AlN, Zn$_{\mathrm{Al}}$–Vac$_{\mathrm{N}}$ center, net spin 1 μB at charge +1 and 0 μB at charge 0; HSE (remark: such energies were too low in their lab check); vertical emission energy for recombination of a conduction band electron with the defect in charge state +1 2.95 eV; vertical optical ionization energy, electron to the conduction band, initial charge state 0 5.16 eV; vertical emission energy for radiative capture of a hole by the defect in charge state 0 0.43 eV; vertical valence-band-to-defect transition energy, initial charge +1 2.64 eV